At the r2SCAN meta-GGA level, ScRuB4 (Cmmm) shows a shear modulus of elasticity of 185 GPa, a Young's modulus of 443 GPa, a Poisson's ratio (μ) of 0.20, a D_calc of 5.56 g/cm³, a hydrostatic bulk modulus of 244 GPa and a universal elastic anisotropy (A_U) of 0.08.
At the r2SCAN+rVV10 level, triclinic C12H10N2S6 (P-1) shows a S 3p electron count per atom (filled states) of 3.8 and a DOS-weighted average of E − E_VBM over occupied S 3p states of -4.68 eV.
At the r2SCAN meta-GGA level, WCo2Ni (I4/mmm) shows a relative change in magnetic moment per unit volumetric strain, (dM/M)/(dV/V) of 5.42 and a hydrostatic bulk modulus of 212 GPa.
According to r2SCAN meta-GGA, monoclinic copper zinc germanide (Cu6Zn5Ge) (P2/m) has a single-crystal elastic constant C44 of 63.9 GPa, a single-crystal elastic constant C55 of 22.5 GPa, a single-crystal elastic constant C66 of 64.5 GPa, a single-crystal elastic constant C15 of -7.1 GPa, a single-crystal elastic constant C25 of 9.3 GPa and a single-crystal elastic constant C35 of -1.9 GPa.